Calculated properties

bilayer of MoSiGeN4 (N-Ge-N-Mo-N-Si-N from the bottom) on WSi2N4 with its upper layer shifted 5/6 of the cell's long diagonal from AbBcBbA AbBcBbA stacking, sites lettered from the bottom, anions in capitals, strained to a common lattice, AbBcBbA BcCaCcB is at 1/3
functional: r2SCAN+rVV10
remark: not checked against measurements
E − E(AbBcBbA BcCaCcB): 43.35 meV per unit cell
vertical separation between the closest atomic planes of neighboring layers: 3.199 angstrom
potential step (top vacuum minus bottom vacuum): 547.8 mV

a bilayer of WSiGeN4 (N-Si-N-W-N-Ge-N from the bottom) on WSi2N4 with its upper layer shifted 5/12 of the cell's long diagonal from AbBcBbA AbBcBbA stacking, sites lettered from the bottom, anions in capitals, strained to a common lattice, AbBcBbA BcCaCcB is at 1/3
functional: r2SCAN+rVV10
remark: not checked against measurements
E − E(AbBcBbA BcCaCcB): 7.43 meV per unit cell
vertical separation between the closest atomic planes of neighboring layers: 3.039 angstrom
potential step (top vacuum minus bottom vacuum): -457.4 mV

two parallel MoSi₂N₄ layers in the registry midway between AbBcBbA BcCaCcB and AbBcBbA CaAbAaC, under -2% biaxial strain, stacking listed bottom to top, anions in uppercase
functional: r2SCAN+rVV10
remark: not checked against measurements
E − E(AbBcBbA BcCaCcB): 10.73 meV per unit cell
vertical separation between the closest atomic planes of neighboring layers: 3.071 angstrom

bilayer of WSiGeN4 (N-Si-N-W-N-Ge-N from the bottom) midway between AbBcBbA BcCaCcB and AbBcBbA CaAbAaC stacking, atomic planes listed from the bottom, A/B/C for anions and a/b/c for cations
functional: HSE06-D3(BJ) on r2SCAN+rVV10 geometries
remark: not checked against measurements; sensitive to the layer spacing, which this method didn't relax
E − E(AbBcBbA BcCaCcB): 16.26 meV per unit cell

bilayer of MoSiGeN4 (N-Si-N-Mo-N-Ge-N from the bottom) on MoSi2N4 with its upper layer shifted 5/6 of the cell's long diagonal from AbBcBbA AbBcBbA stacking, sites lettered from the bottom, anions in capitals, strained to a common lattice, AbBcBbA BcCaCcB is at 1/3
functional: r2SCAN+rVV10
remark: not checked against measurements
E − E(AbBcBbA BcCaCcB): 39.86 meV per unit cell
vertical separation between the closest atomic planes of neighboring layers: 3.257 angstrom
potential step (top vacuum minus bottom vacuum): -609.9 mV